DFT results

CCSD(T)//ωB97X-D3(BJ) predicts that the gas-phase ion-pair formation e⁻ + AlMe2(NMe3) → AlMe2⁻ + NMe3⁺ + e⁻ (remark: not checked against measurements) has a thermochemical threshold E_th(0 K) of 7.93 eV.
B2GP-PLYP-D3(BJ)//ωB97X-D3(BJ) predicts that the gas-phase dissociative electron attachment e⁻ + ZnH(OiPr) → Zn(OiPr) + H⁻ (remark: not checked against measurements) has a thermochemical threshold E_th(0 K) of 2.83 eV.
r²SCAN-D4//ωB97X-D3(BJ) gives O atom elimination from BOCl2 upon gas-phase electron capture to leave the BCl2⁻ anion (remark: not checked against measurements) a thermochemical threshold E_th(0 K) of 4.78 eV.
ωB97M-V//ωB97X-D3(BJ) gives the gas-phase dissociative electron attachment e⁻ + SnH3(SMe) → SnH2(SMe)⁻ + H (remark: not checked against measurements) a thermochemical threshold E_th(0 K) of 0.84 eV.
B2GP-PLYP-D3(BJ)//ωB97X-D3(BJ) predicts that the gas-phase ion-pair formation e⁻ + GeBr2I → GeBr2⁺ + I⁻ + e⁻ (remark: not checked against measurements) has a thermochemical threshold E_th(0 K) of 7.60 eV.
CCSD(T)//ωB97X-D3(BJ) gives the gas-phase dissociative ionization e⁻ + GaMe(OH)2 → GaMe(OH) + OH⁺ + 2 e⁻ (remark: not checked against measurements) a thermochemical threshold E_th(0 K) of 17.51 eV.
CCSD(T)//ωB97X-D3(BJ) gives dissociative electron attachment to gas-phase GeCl producing Ge⁻ and Cl (remark: not checked against measurements) a thermochemical threshold E_th(0 K) of 2.70 eV.
ωB97M-V//ωB97X-D3(BJ) predicts that the gas-phase dissociative ionization e⁻ + SnMe2Et → SnMeEt⁺ + CH3 + 2 e⁻ (remark: not checked against measurements) has a thermochemical threshold E_th(0 K) of 9.18 eV.
ωB97M-V//ωB97X-D3(BJ) gives the gas-phase ion-pair formation e⁻ + α-terpinene → C10H15⁺ (SMILES C[C](C)C1=CC=C(C)CC1) + H⁻ + e⁻ (parent molecule: 1-isopropyl-4-methyl-1,3-cyclohexadiene) (remark: not checked against measurements) a thermochemical threshold E_th(0 K) of 8.60 eV.
r²SCAN-D4//ωB97X-D3(BJ) gives the gas-phase dissociative electron attachment e⁻ + N2O → NO⁻ + N (parent molecule: nitrous oxide) (remark: not checked against measurements) a thermochemical threshold E_th(0 K) of 4.84 eV.
r²SCAN-D4//ωB97X-D3(BJ) predicts that the gas-phase dissociative ionization e⁻ + SnCl3(OtBu) → SnCl2(OtBu)⁺ + Cl + 2 e⁻ (remark: not checked against measurements) has a thermochemical threshold E_th(0 K) of 11.54 eV.
r²SCAN-D4//ωB97X-D3(BJ) predicts that the gas-phase dissociative electron attachment e⁻ + HfCp2Br2 → HfCp2Br + Br⁻ (remark: not checked against measurements) has a thermochemical threshold E_th(0 K) of 0.60 eV.
PBE0-D3(BJ)//ωB97X-D3(BJ) gives the reaction CoF(OH)(g) + e⁻ → CoF⁻(g) + OH(g) (remark: not checked against measurements) a thermochemical threshold E_th(0 K) of 2.71 eV.
PBE0-D3(BJ)//ωB97X-D3(BJ) predicts that the reaction AlH(NiPr2)(g) + e⁻ → Al(NiPr2)⁺(g) + H⁻(g) + e⁻ (remark: not checked against measurements) has a thermochemical threshold E_th(0 K) of 8.44 eV.
ωB97M-V//ωB97X-D3(BJ) gives the gas-phase dissociative electron attachment e⁻ + GeMe2Cl → GeMe2 + Cl⁻ (remark: not checked against measurements; a structure keeps a stray imaginary mode) a thermochemical threshold E_th(0 K) of -0.48 eV.
B2GP-PLYP-D3(BJ)//ωB97X-D3(BJ) gives the gas-phase EI fragmentation pathway GeBr3I + e⁻ → GeBr2I + Br⁺ + 2e⁻ (remark: not checked against measurements) a thermochemical threshold E_th(0 K) of 14.69 eV.